single gas-phase pair of neutral H and Al atoms, b = 0 trajectory on the lowest electronic state found, as a function of relative translational energy by scalar-relativistic Hartree-Fock (remark: not checked against measurements) → minimum internuclear distance at a collision energy of 1 eV 1.122 Å, minimum internuclear distance at a collision energy of 3 eV 1.032 Å, minimum internuclear distance at a collision energy of 10 eV 0.856 Å, minimum internuclear distance at a collision energy of 30 eV 0.631 Å, minimum internuclear distance at a collision energy of 100 eV 0.3652 Å, minimum internuclear distance at a collision energy of 300 eV 0.2122 Å
single gas-phase pair of neutral Cd and La atoms, b = 0 trajectory on the lowest electronic state found, as a function of relative translational energy by scalar-relativistic CCSD(T) (remark: not checked against measurements) → minimum internuclear distance at a collision energy of 1 eV 2.517 Å, minimum internuclear distance at a collision energy of 10 eV 1.908 Å, minimum internuclear distance at a collision energy of 30 eV 1.579 Å, minimum internuclear distance at a collision energy of 100 eV 1.250 Å, minimum internuclear distance at a collision energy of 300 eV 0.993 Å, minimum internuclear distance at a collision energy of 1000 eV 0.734 Å
single gas-phase pair of neutral N and Xe atoms, b = 0 trajectory on the lowest electronic state found, as a function of relative translational energy by scalar-relativistic r²SCAN (remark: not checked against measurements) → minimum internuclear distance at a collision energy of 1 eV 2.301 Å, minimum internuclear distance at a collision energy of 3 eV 1.746 Å, minimum internuclear distance at a collision energy of 10 eV 1.431 Å, minimum internuclear distance at a collision energy of 30 eV 1.194 Å, minimum internuclear distance at a collision energy of 100 eV 0.934 Å, minimum internuclear distance at a collision energy of 300 eV 0.682 Å
single gas-phase pair of neutral Pd and W atoms, b = 0 trajectory on the lowest electronic state found, as a function of relative translational energy by scalar-relativistic CCSD(T) (remark: not checked against measurements; lacks spin-orbit coupling, which matters here) → minimum internuclear distance at a collision energy of 1 eV 1.857 Å, minimum internuclear distance at a collision energy of 3 eV 1.765 Å, minimum internuclear distance at a collision energy of 10 eV 1.610 Å, minimum internuclear distance at a collision energy of 30 eV 1.413 Å, minimum internuclear distance at a collision energy of 100 eV 1.174 Å
single gas-phase pair of neutral Ba and Pb atoms, b = 0 trajectory on the lowest electronic state found, as a function of relative translational energy by scalar-relativistic MP2 (remark: not checked against measurements) → minimum internuclear distance at a collision energy of 300 eV 1.063 Å, minimum internuclear distance at a collision energy of 3000 eV 0.583 Å
an isolated pair of neutral Hf and Os atoms, lowest electronic state found, head-on collision, by centre-of-mass energy by scalar-relativistic LDA (remark: not checked against measurements; lacks spin-orbit coupling, which matters here) → minimum internuclear distance at a collision energy of 1 eV 1.624 Å, minimum internuclear distance at a collision energy of 3 eV 1.592 Å, minimum internuclear distance at a collision energy of 10 eV 1.512 Å, minimum internuclear distance at a collision energy of 30 eV 1.379 Å, minimum internuclear distance at a collision energy of 100 eV 1.178 Å
single gas-phase pair of neutral Ba and La atoms, b = 0 trajectory on the lowest electronic state found, as a function of relative translational energy by scalar-relativistic CCSD(T) (remark: not checked against measurements) → minimum internuclear distance at a collision energy of 1 eV 2.524 Å, minimum internuclear distance at a collision energy of 3 eV 2.312 Å, minimum internuclear distance at a collision energy of 10 eV 2.023 Å, minimum internuclear distance at a collision energy of 30 eV 1.723 Å, minimum internuclear distance at a collision energy of 100 eV 1.375 Å, minimum internuclear distance at a collision energy of 300 eV 1.043 Å
isolated neutral Na–Na atom pair, b = 0 trajectory on the lowest electronic state found, as a function of relative translational energy by scalar-relativistic r²SCAN (remark: not checked against measurements) → minimum internuclear distance at a collision energy of 1 eV 1.893 Å, minimum internuclear distance at a collision energy of 3 eV 1.580 Å, minimum internuclear distance at a collision energy of 10 eV 1.268 Å, minimum internuclear distance at a collision energy of 30 eV 1.028 Å, minimum internuclear distance at a collision energy of 100 eV 0.782 Å, minimum internuclear distance at a collision energy of 300 eV 0.517 Å
single gas-phase pair of neutral Y and Re atoms, b = 0 trajectory on the lowest electronic state found, as a function of relative translational energy by scalar-relativistic MP2 (remark: not checked against measurements; lacks spin-orbit coupling, which matters here) → minimum internuclear distance at a collision energy of 30 eV 1.395 Å, minimum internuclear distance at a collision energy of 100 eV 1.163 Å
single gas-phase pair of neutral H and Ta atoms, b = 0 trajectory on the lowest electronic state found, as a function of relative translational energy by scalar-relativistic PBE0 (remark: not checked against measurements) → minimum internuclear distance at a collision energy of 300 eV 0.3666 Å, minimum internuclear distance at a collision energy of 1000 eV 0.2216 Å, minimum internuclear distance at a collision energy of 3000 eV 0.128 Å
single gas-phase pair of neutral V and Ir atoms, b = 0 trajectory on the lowest electronic state found, as a function of relative translational energy by scalar-relativistic ωB97M-V (remark: not checked against measurements) → minimum internuclear distance at a collision energy of 300 eV 0.848 Å, minimum internuclear distance at a collision energy of 1000 eV 0.636 Å, minimum internuclear distance at a collision energy of 3000 eV 0.4566 Å
single gas-phase pair of neutral Ag and I atoms, b = 0 trajectory on the lowest electronic state found, as a function of relative translational energy by scalar-relativistic r²SCAN (remark: not checked against measurements) → minimum internuclear distance at a collision energy of 1 eV 1.970 Å, minimum internuclear distance at a collision energy of 3 eV 1.885 Å, minimum internuclear distance at a collision energy of 10 eV 1.711 Å, minimum internuclear distance at a collision energy of 30 eV 1.493 Å, minimum internuclear distance at a collision energy of 100 eV 1.227 Å, minimum internuclear distance at a collision energy of 300 eV 0.987 Å
single gas-phase pair of neutral Os and Au atoms, b = 0 trajectory on the lowest electronic state found, as a function of relative translational energy by scalar-relativistic ωB97M-V (remark: not checked against measurements) → minimum internuclear distance at a collision energy of 300 eV 1.016 Å, minimum internuclear distance at a collision energy of 1000 eV 0.780 Å, minimum internuclear distance at a collision energy of 3000 eV 0.590 Å
single gas-phase pair of neutral N and Si atoms, b = 0 trajectory on the lowest electronic state found, as a function of relative translational energy by scalar-relativistic PBE0 (remark: not checked against measurements) → minimum internuclear distance at a collision energy of 1000 eV 0.305 Å
single gas-phase pair of neutral Be and Br atoms, b = 0 trajectory on the lowest electronic state found, as a function of relative translational energy by scalar-relativistic PBE0 (remark: not checked against measurements) → minimum internuclear distance at a collision energy of 1 eV 1.436 Å, minimum internuclear distance at a collision energy of 3 eV 1.371 Å, minimum internuclear distance at a collision energy of 10 eV 1.226 Å, minimum internuclear distance at a collision energy of 30 eV 1.020 Å, minimum internuclear distance at a collision energy of 100 eV 0.739 Å, minimum internuclear distance at a collision energy of 300 eV 0.520 Å
single gas-phase pair of neutral Si and Br atoms, b = 0 trajectory on the lowest electronic state found, as a function of relative translational energy by scalar-relativistic PBE0 (remark: not checked against measurements) → minimum internuclear distance at a collision energy of 1000 eV 0.501 Å, minimum internuclear distance at a collision energy of 3000 eV 0.3281 Å